DFT results

Within r2SCAN meta-GGA, one additional H atom incorporated in an amorphous W4N matrix (one supercell, highest-energy transition state of the easiest percolating path, with W atoms at 1.76, 1.77 and 1.79 Å) (remark: a learned potential made the glass) is found to have a Bader charge on H of -0.54 e, an approx. partial volume V_H of 3.7 Å3 and a maximum atomic displacement in the host (occurring for W) of 0.16 Å.

Within r2SCAN meta-GGA, H trapped at a vacancy of Si in NbSi2 [P6222] (H next to 1 Si and 1 Nb) is found to have a Bader charge on H of -0.55 e and a volume of the H atom's Bader basin of 5.9 Å3.

interstitial H in non-crystalline In-Nb oxide of metal ratio In:Nb = 5:1 (q = 0, H–In = 2.03 and 2.21 Å, nearest O at 1.87 Å from H) was studied in r2SCAN meta-GGA (remark: a learned potential made the glass), where its Bader charge of H equals -0.14 e.